Computed values

| crystal | theory | remark | result |
|---|---|---|---|
| Ir (111)/Si2N2O (110) (sinoite structure) | r2SCAN+rVV10 | - | interfacial distance 2.01 Å |
| InAlAs2 (001) covered by Zr2Si | r2SCAN with HSE06 band edges | this method failed its lab check | n-type Schottky barrier height 0.40 eV; p-type Schottky barrier height 0.96 eV |
| Pnma MoO3 (100) covered by P6_3/mmc Sc2O2S (0001) | r2SCAN+rVV10 | - | work of separation 0.28 J/m2; shortest nearest-neighbour distance across the interface 2.48 Å; interface dipole -0.95 eV |
| Fd-3m C (110) covered by Pnma Sr3GeO (100) | r2SCAN+rVV10 | - | shortest nearest-neighbour distance across the interface 2.71 Å |
| Cc Cu2GeS3 (010) covered by Fd-3m TiW (110) [bcc (110)] | r2SCAN+rVV10 | - | shortest nearest-neighbour distance across the interface 2.37 Å; interface dipole 0.00 eV |
| Ge (100) covered by CuGa2 | r2SCAN with HSE06 band edges | this method failed its lab check | n-type Schottky barrier height 0.68 eV; p-type Schottky barrier height -0.03 eV |
| P6_3/mmc Mg (0001) on top of R-3m B6O (0001) | r2SCAN+rVV10 with HSE06 band edges | this method failed a lab check: a barrier's change between two metals on one substrate | n-type Schottky barrier height 0.03 eV; p-type Schottky barrier height 2.77 eV |
| P-3m1 CaMg2As2 (0001) covered by Pm-3m LaB6 (111) | r2SCAN+rVV10 | - | shortest nearest-neighbour distance across the interface 2.34 Å; interface dipole 0.77 eV |
| I-42d SiO2 (110) covered by R-3m BaSiF6 (10-10) | r2SCAN+rVV10 | - | shortest nearest-neighbour distance across the interface 1.59 Å |
| ZnO (0001) covered by V3Rh | r2SCAN with HSE06 band edges | this method failed its lab check | n-type Schottky barrier height -0.72 eV; p-type Schottky barrier height 3.22 eV |
| P-4m2 Ga2AsP (100) [zincblende (110)]/F-43m CuBr (110) | r2SCAN+rVV10 with HSE06 band edges | not checked against measurements | valence band offset of the film with respect to the substrate 0.46 eV; conduction band offset of the film with respect to the substrate 0.03 eV |
| P2_1/c La2SiO5 (10-1) covered by I4/mmm NbGa3 (101) | r2SCAN+rVV10 | - | shortest nearest-neighbour distance across the interface 2.00 Å; interface dipole 1.31 eV |